rev-vdW-DF2 on r2SCAN+rVV10 geometries run on a-As2Se3, reaction As-As + H2 → As-H + H-As of one molecule with one As-As bond, at one 2.54 Å bond picked for a low transition state, with the attacked As bonded to 2 Se and 1 As, and the leaving As to 2 Se and 1 As at angles of 84° and 99° to the bond (remark: not checked against measurements; a learned potential made the glass) finished: pre-reaction complex (PRC) formation energy from the free gas molecule and the empty glass host = -0.02 eV
PBE0-D3(BJ) on r2SCAN+rVV10 geometries run on non-crystalline sp² BN, reaction B-N + HCl → B-Cl + H-N of one molecule with one B-N bond, at one 1.45 Å bond picked for a low transition state, with the attacked B bonded to 3 N, and the leaving N to 3 B at angles of 112° and 115° to the bond (remark: not checked against measurements; the glass is a bond-switching model) finished: pre-reaction complex (PRC) formation energy from the free gas molecule and the empty glass host = -0.41 eV
r2SCAN+rVV10 run on a-Ta3N5, reaction Ta-N + H2 → Ta-H + H-N of one molecule with one Ta-N bond, at one 2.01 Å bond picked as typical, with the attacked Ta bonded to 6 N, and the leaving N to 4 Ta at angles of 87°, 94° and 152° to the bond (remark: not checked against measurements; a learned potential made the glass; the search is unsure in glasses with a metal) finished: pre-reaction complex (PRC) formation energy from the free gas molecule and the empty glass host = 0.31 eV
rev-vdW-DF2 on r2SCAN+rVV10 geometries run on a-GeSe2, reaction Se-Se + H2S → Se-SH + H-Se of one molecule with one Se-Se bond, at one 2.34 Å bond picked for a low transition state, with the attacked Se bonded to 1 Se and 1 Ge, and the leaving Se to 1 Se and 1 Ge at an angle of 102° to the bond (remark: not checked against measurements; a learned potential made the glass) finished: pre-reaction complex (PRC) formation energy from the free gas molecule and the empty glass host = -0.27 eV
r2SCAN+rVV10 run on a-Hf2Si2O5N2, reaction Hf-O + H2 → Hf-H + H-O of one molecule with one Hf-O bond, at one 2.21 Å bond picked for a low transition state, with the attacked Hf bonded to 6 O, and the leaving O to 3 Hf at angles of 99° and 137° to the bond (remark: not checked against measurements; a learned potential made the glass; the search is unsure in glasses with a metal) finished: pre-reaction complex (PRC) formation energy from the free gas molecule and the empty glass host = -0.23 eV
rev-vdW-DF2 on r2SCAN+rVV10 geometries run on a-Ga2O3, reaction Ga-O + H2S → Ga-SH + H-O of one molecule with one Ga-O bond, at one 1.79 Å bond picked for a low transition state and for a low product, with the attacked Ga bonded to 4 O, and the leaving O to 2 Ga at an angle of 103° to the bond (remark: not checked against measurements; a learned potential made the glass; the search is unsure in glasses with a metal) finished: pre-reaction complex (PRC) formation energy from the free gas molecule and the empty glass host = 0.18 eV
r2SCAN on r2SCAN+rVV10 geometries run on Si-rich a-SiN:H with 13 at.% H (Si52N56H16 model), reaction Si-Si + H2 → Si-H + H-Si of one molecule with one Si-Si bond, at one 2.43 Å bond picked as typical, with the attacked Si bonded to 1 H, 2 N and 1 Si, and the leaving Si to 3 N and 1 Si at angles of 91°, 98° and 145° to the bond (remark: not checked against measurements; the glass is a bond-switching model) finished: pre-reaction complex (PRC) formation energy from the free gas molecule and the empty glass host = 0.04 eV
PBE0-D3(BJ) on r2SCAN+rVV10 geometries run on densified amorphous SiO2, reaction Si-O + H2 → Si-H + H-O of one molecule with one Si-O bond, at one 1.65 Å bond picked for a low transition state, with the attacked Si bonded to 4 O, and the leaving O to 2 Si at an angle of 124° to the bond (remark: not checked against measurements; the glass is a bond-switching model) finished: pre-reaction complex (PRC) formation energy from the free gas molecule and the empty glass host = 0.34 eV